Computed values

a-InGaZnO4:O_i, at a site where it rests at charge 0 as a peroxide ion, with O bonded to Ga at 1.85 Å, In at 2.28 Å, In at 2.29 Å, and O bonded to Zn at 1.96 Å, In at 2.22 Å, Fermi level at the conduction band minimum, against ½O2 by DD-PBE0 (remark: a learned potential made the glass; not checked against measurements, and a related check on crystals missed; one site in one model; a lower form exists) → formation energy in charge state -2 -1.61 eV
GeSe2 glass, one Kr atom, at the bottleneck of one simulation cell, centered 2.55 Å from the nearest atom of the unperturbed glass, shortest guest–host contact Kr···Se 3.06 Å by transition-state theory on r2SCAN+rVV10 (remark: not checked against measurements; a learned potential made the glass; uncertain by an order of magnitude or more; a real film may be far more permeable) → log10 of that cell's dilute-gas permeability in mol/(m s Pa) at 25 °C -30.7, log10 of that cell's dilute-gas permeability in mol/(m s Pa) at 200 °C -24.6, log10 of that cell's dilute-gas permeability in mol/(m s Pa) at 400 °C -21.5
NiSi2 (nickel disilicide), (375) surface, CaF₂ structure, non-reconstructed, cut off-axis from (111), complete Si–Ni–Si sandwich atop each terrace, step-edge termination with the third lowest PBEsol energy midway between the Si-rich and Ni-rich limits, fewest neighbors on Ni (4), 1 fewer Si per edge repeat than bulk and terraces account for by r2SCAN+rVV10 on rescaled PBEsol geometries (remark: not checked against measurements) → work function Φ 4.67 eV
pristine Ru(0001) slab, band of the antisymmetric deformation of CH3 bonded to Ru and Si (the lower in wavenumber of 2 such; 2 modes per cell) at the reacting site before the step SiMe3* → SiMe2* + Me* (earlier: SiMe3(NMe2) dissociates at its bond to NMe2), cell area 1.0 nm² by rev-vdW-DF2 (remark: such values missed their lab check in r2SCAN+rVV10) → ω_harm (intensity-weighted mean) 1291 cm-1
amorphous In-Zn oxide (In:Zn = 5:1), O atom (of a hydroxyl; neighbours In at 2.22 Å (which has 5 O), In at 2.26 Å (5 O), In at 2.27 Å (6 O); H at 1.002 Å; 1.0 Å from the defect) at interstitial H (charge +1; as a hydroxyl; nearest metals In at 2.5 Å, In at 2.6 Å, In at 2.7 Å, In at 2.8 Å and Zn at 2.9 Å), 1 eV broadening, energy scale calibrated to ZnO's measured peak by r2SCAN with a full core hole (remark: such values missed their lab check; a learned potential made the glass) → O K-edge absorption onset at a cross section of 0.25 Mb 532.78 eV, O K-edge XAS centroid (528–548 eV) 539.45 eV, O K-edge XAS peak position (1st of 3 peaks) 534.6 eV, photon energy of O K-edge absorption peak 2 of 3 539.3 eV, E_peak (O K-edge absorption, peak 3 of 3) 546.7 eV
ordered In0.5Al0.5P (space group P-4m2), interstitial Ru by DD-RSH-CAM → nearest-neighbour distance dNN of Ru (neighbour: P), charge +2 2.54 Å, nearest-neighbour distance dNN of Ru (neighbour: Al), charge +1 2.52 Å, nearest-neighbour distance dNN of Ru (neighbour: Al), charge 0 2.46 Å, nearest-neighbour distance dNN of Ru (neighbour: P), charge -2 2.47 Å
Ti(NMe2)4 adsorbed on chlorinated rutile TiO2(110), with 2.6 terminal Cl and 2.6 bridging Cl per nm², molecularly adsorbed at 0.87 per nm² by RPBE-D3//r2SCAN+rVV10 (remark: not checked against measurements; the gap nearly closes, so it's sensitive to the cell and method; depends on the slab's thickness) → adsorption energy E_ads (negative = exothermic) -1.16 eV
the reaction 5 Ti(N(CH3)2)4(g) + 2 Si2Cl6(g) → Ti5Si4(s) + 20 CH3NCH2(g) + 4 H2(g) + 12 HCl(g) by r2SCAN+rVV10//rev-vdW-DF2 (remark: this method missed its lab check, putting depositions too far uphill) → reaction energy (electronic) 37.89 eV, free energy change of the reaction at 200 °C, 1 bar of each gas 14.75 eV, free energy change of the reaction at 300 °C, 1 bar of each gas 10.64 eV, free energy change of the reaction at 400 °C, 1 bar of each gas 6.51 eV
Al adatom on single-layer 1T-ZrS2 by transition-state theory on HSE06//r2SCAN+rVV10 with r2SCAN+rVV10's prefactor (remark: the same calculation in r2SCAN+rVV10 missed its lab check on barriers; the program warned about an electronic state; may depend on the cell and k-mesh) → hopping rate per path in the easiest direction at 25 °C 6e+09 s⁻¹, hopping rate per path in the easiest direction at 100 °C 2.2e+10 s⁻¹, hopping rate per path in the easiest direction at 250 °C 9.7e+10 s⁻¹
amorphous In-Zn oxide (In:Zn = 1:2), O atom (neighbours Zn at 1.89 Å (which has 4 O), Zn at 1.90 Å (4 O), In at 2.19 Å (5 O); 3.12 Å from the defect) at an O vacancy (charge 0; the missing O was bonded to 2 In and 2 Zn; nearest metals Zn at 1.5 Å, Zn at 1.6 Å, In at 2.3 Å, In at 2.6 Å and Zn at 2.9 Å), 1 eV broadening, energy scale calibrated to ZnO's measured peak by LAK with a full core hole on r2SCAN geometries (remark: such values missed their lab check; a learned potential made the glass) → O K-edge absorption onset at a cross section of 0.25 Mb 531.14 eV, O K-edge XAS centroid (528–548 eV) 538.32 eV, O K-edge XAS peak position (1st of 3 peaks) 532.8 eV, photon energy of O K-edge absorption peak 2 of 3 537.8 eV, E_peak (O K-edge absorption, peak 3 of 3) 543.2 eV
non-crystalline Ga-Zn oxide of metal composition Ga:Zn = 5:1, O atom (bonded to 3 Ga; 3.74 Å from the defect) at interstitial H (charge -1; as a hydroxyl; nearest metals Ga at 2.3 Å, Ga at 2.4 Å, Ga at 2.4 Å, Zn at 2.7 Å and Ga at 3.1 Å) by DFT (r2SCAN) (remark: not checked against measurements; a learned potential made the glass; metals trap two of the electrons; includes a lasting rearrangement of the glass; without the cell's charged background, about 0.2 eV higher per unit of positive charge; with the core hole its sign may differ) → O 1s binding energy shift in the initial-state approximation, relative to the O mean in the pristine film 0.41 eV, initial-state O 1s core-level shift (CLS) from the same atom's binding energy in the pristine structure -0.06 eV
gas-phase protolysis Rh(EtCp)(CO)2 + N2H4 → Rh(NH2NH)(CO)2 + EtCpH, EtCpH: 1-ethylcyclopentadiene by PBE0-D3(BJ)//ωB97X-D3(BJ) (remark: the same calculation in ωB97M-V missed its lab check on activation energies) → enthalpy of the singlet transition state relative to the separated reactants at 298 K 105.3 kJ/mol
zinc-blende indium monophosphide (space group F-43m), C dopant on a P site next to a C dopant on a P site, q = +2 by DFT (r2SCAN) (remark: leaves out electrons in basins with no nucleus) → In Bader charge (one atom, 1.9 Å from the defect center) 0.59 e, average partial charge from Bader analysis of 2 indium atoms 3.0 Å away from the defect center 0.91 e, average partial charge from Bader analysis of 2 phosphorus atoms 3.5 Å away from the defect center -0.82 e, average partial charge from Bader analysis of 2 phosphorus atoms 3.6 Å away from the defect center -0.80 e, average partial charge from Bader analysis of 2 indium atoms 3.9 Å away from the defect center 0.74 e, In Bader charge (one atom, 4.0 Å from the defect center) 0.92 e
amorphous In-Ga-Zn oxide (In:Ga:Zn = 1:4:1), O atom (of a hydroxyl; neighbours Ga at 1.92 Å (which has 5 O), Ga at 1.92 Å (5 O); H at 0.973 Å; 0.97 Å from the defect) at an O vacancy holding two H (charge +2; as one H on metal and a hydroxyl; the missing O was bonded to 2 Ga and 1 Zn; nearest metals Ga at 1.8 Å, Ga at 1.9 Å, Zn at 2.6 Å, Ga at 2.9 Å and Ga at 3.7 Å) by HSE06 on r2SCAN geometries (remark: such values missed their lab check; a learned potential made the glass) → ¹⁷O C_Q 7.22 MHz, EFG asymmetry parameter η 0.50
polar orthorhombic (Pca21) Hf0.5Zr0.5O2 with Ga on 12.5% of the cation sites and compensating vacancies on 3.12% of the O sites, clamped to the polar phase's (001) plane at -2% biaxial strain, in its own lowest orientation, one quasi-random Hf14Zr14Ga4O62 cell by DFT (LDA) (remark: not checked against measurements) → ΔE vs. polar Pca21 film -22.3 meV per formula unit
α-cristobalite SiO2(101) with 4.9 single silanols per nm², reaction O-Fe(C5H5)* + H2S → O-Fe(SH)* + CpH (co-reactant's ligand exchange; following O-H* + FeCp2 → O-Fe(C5H5)* + CpH; the grafted Fe is bonded to one O and one OH of the surface), 1.63 nm² cell by RPBE//r2SCAN+rVV10 (remark: not checked against measurements) → binding energy before reaction (negative if bound) 0.01 eV, net reaction energy including product desorption, from separated reactants to separated products -0.13 eV, best-site reaction energy including product desorption, from separated reactants to separated products (best of the sites found) -0.24 eV, energy of reaction from isolated reactants to adsorbed products, before any product desorbs -0.28 eV, energy cost of desorbing the gaseous product from the surface 0.16 eV
N2H4* → NH2NH* + H* on Mo(321) precovered with 6.3 I/nm², surface cell area 1.11 nm² by RPBE//rev-vdW-DF2 (remark: the barrier may be too high, as the path starts above the reactants' lowest state) → activation energy from the adsorbed reactant 0.82 eV, reverse Ea relative to isolated adsorbed products 1.37 eV, change in transition-state energy from the clean surface, with both energies relative to the gas 0.68 eV
substitutional In at a top-layer Sc site of the Sc-terminated ScSi(010) surface, cell axes ordered c < a < b, In displaced from the lattice site after relaxation by RPBE on rescaled rev-vdW-DF2 geometries (remark: the same calculation in rev-vdW-DF2 missed its lab check on pure metals; run without spin, though it may be magnetic) → E_form(In_Sc) with respect to InH3(g) − 3/2 H2(g) and solid Sc -0.07 eV, impurity segregation energy, E(this site) − E(same site type 4.8 Å deep) -1.14 eV
amorphous In-Zn oxide (In:Zn = 2:1), O atom (bonded to 2 In and 2 Zn at 1.98 to 2.21 Å), defect-free, quenched sample 5 by LAK on r2SCAN geometries (remark: such values missed their lab check; a learned potential made the glass) → ¹⁷O C_Q 1.90 MHz
non-crystalline In-Zn oxide of metal composition In:Zn = 1:5, O atom (bonded to 2 In and 2 Zn; 3.00 Å from the defect) at an O vacancy holding one H (charge -1; as H on metal; the missing O was bonded to 2 In and 1 Zn; nearest metals In at 1.7 Å, Zn at 1.8 Å, In at 2.6 Å, Zn at 2.8 Å and In at 3.0 Å) by HSE06 on r2SCAN geometries (remark: such values missed their lab check; a learned potential made the glass; it may ionize in a larger cell; metals trap two of the electrons, and in HSE06 such forms are almost never as stable as charge +1) → ¹⁷O C_Q 2.28 MHz
Rh(CH2CHCH2) adsorbed on silicon-terminated RhSi(011) with the MnP structure (lattice axes b < a < c) and a precoverage of 6.3 Cl per nm², surface cell area 1.58 nm² by rev-vdW-DF2 → d_min(Rh–Si), adsorbate Rh to surface Si 2.25 Å, shortest adsorbate-surface Rh-Rh bond length 2.74 Å, d_max(Rh-C) within the adsorbate 2.20 Å, d(C–H) in the adsorbate 1.09 Å, r(C–C) within the adsorbate 1.42 Å
amorphous In-Ga-Zn oxide (In:Ga:Zn = 2:1:3), Ga atom (bonded to 4 O; 3.75 Å from the defect) at an O vacancy holding one H (charge -1; as H on metal; the missing O was bonded to 2 In and 2 Zn; nearest metals In at 1.4 Å, In at 2.3 Å, Zn at 2.4 Å, Zn at 3.1 Å and Zn at 3.1 Å) by LAK on r2SCAN geometries (remark: such values missed their lab check; a learned potential made the glass; it may ionize in a larger cell; metals trap two of the electrons, and in HSE06 such forms are almost never as stable as charge +1; the sign means little, as η is near 1) → ⁷¹Ga NMR quadrupolar coupling parameter C_Q -8.7 MHz
gaseous Hf(CH2SiH2CH2SiH2(cyclo[CHCHCHCHCH]))CpCl2 by ωB97X-D3(BJ) → μ 2.68 D
the reaction Ir(CH2CHCH2)3* + O* → Ir(CH2CHCH2)2(CH2CCH2)* + OH* on Ir(111) precovered with 7.4 O per nm², 1.61 nm² cell by harmonic transition-state theory on r2SCAN+rVV10//rev-vdW-DF2 (remark: the same calculation in rev-vdW-DF2 missed its lab check on clean surfaces' barriers; the barrier may be too low, as DFT didn't follow the whole path; may be too fast, as any rise to the separated fragments isn't counted) → base-10 logarithm of the per-site forward rate constant in s⁻¹ at 200 °C and unit coverages 9.0, base-10 logarithm of the per-site forward rate constant in s⁻¹ at 300 °C and unit coverages 9.6, base-10 logarithm of the per-site forward rate constant in s⁻¹ at 400 °C and unit coverages 10.0
NiSi (nickel monosilicide) (space group Pnma), freestanding 1.11-nm-thick (001)-oriented thin film, slab of 16 atomic layers cleaved to leave Si 0.59 Å above the underlying Ni plane on each face, upper face carrying an ordered array of 5.9 Cl adatoms per nm² by RPBE on rescaled r2SCAN geometries → DOS(EF) normalised by the number of atoms in the conductor 0.406 states/(eV atom)
gas-phase protolysis Ru(EtCp)(dmpd) + HCOOH → Ru(HCOO)(dmpd) + EtCpH, EtCpH: 1-ethylcyclopentadiene, dmpd: 2,4-dimethylpentadienyl by r2SCAN-D4//ωB97X-D3(BJ) (remark: the same calculation in ωB97M-V missed its lab check on activation energies; the saddle lies below the separated products) → enthalpy of the singlet transition state relative to the separated reactants at 298 K 133.7 kJ/mol
a single Co adatom on Cu(110) under 1.5% of biaxial tension by DFT-PBEsol (remark: the same calculation in r2SCAN+rVV10 missed its lab check on metal adatoms; the adatom is metastable, as it's lower once it enters or rearranges the surface) → adsorption energy relative to the free atom (negative = bound) -4.142 eV
Ge-Si bond oxidation by H2O2 + F⁻ (aqueous, SiGe cluster model Ge(SiH3)3-SiH3), stepwise oxidation mechanism, with 3 additional explicit waters, etchant as a preformed complex at 1 M by PBE0-D3(BJ)/SMD//B3LYP-D4 (remark: this method missed its lab check) → Gibbs free energy of the reactant complex relative to the separated reactants at 25 °C 20.2 kJ/mol, first transition-state free energy referenced to the reactants at infinite separation (silicon–fluorine bond formation, 25 °C) 54.5 kJ/mol, ΔG of the pre-cleavage intermediate measured from the separated reactants at 25 °C 31.6 kJ/mol, Gibbs energy of the second transition state relative to the separated reactants (Ge-O forms, Si-O forms, Ge-Si breaks and O-O breaks, 25 °C) 84.8 kJ/mol, relative Gibbs energy of the post-reaction complex (25 °C, separated reactants as zero) -349.7 kJ/mol
HfO2(-111) (monoclinic), bare then modified, O ⟶ 2 F at 1.5 nm⁻², recoil ejection of HfF from the surface, Hf at z_top − 1.93 Å (z_top = highest atom), HfF kicked as one unit along the outward normal with its shared ligands, bonded to the surface via 6 Hf-O and 1 F-Hf, A = 1.31 nm², T = 0 K, 25.41 eV recoil, single trajectory by r2SCAN molecular dynamics → potential energy change at 231.02 fs 16.45 eV
the reaction RhCl(CO)2* → RhCl(CO)* + CO* on Rh(211) precovered with 3.7 Si per nm², 1.07 nm² cell by r2SCAN+rVV10//rev-vdW-DF2 (remark: the same calculation in rev-vdW-DF2 missed its lab check on clean surfaces' barriers; the slab's lower magnetic state isn't used; the clean surface's value is doubtful) → change in transition-state energy from the clean surface, with both energies relative to the gas -0.18 eV
monoclinic zirconium(IV) oxide, Y dopant on a Zr site next to a N dopant on an O site, charge -1, spin 1/2, on the O site with 4 Zr at a mean 2.21 Å, about C1 symmetry, nucleus: O with 3 Zr at 2.13 to 2.24 Å and 1 Y at 2.29 Å, 2.81 Å from the atom with the most spin by hybrid DFT (HSE06) (remark: this charge is never the stable one) → p-projected spin magnetization within the atom's PAW sphere 0.017 electrons
third transition state in the aqueous cleavage of the Hf-N bond of HfF3-NH2 (a cluster model of the oxidised surface of a nitride of Hf) by HF2⁻, 3 further explicit waters, etchant at 1 mol/L, a path on which the metal first binds the new group; at this point: Hf-N breaks by B3LYP-D4/C-PCM → r(Hf–N_leaving) 2.955 Å, magnitude of the imaginary wavenumber 153 cm-1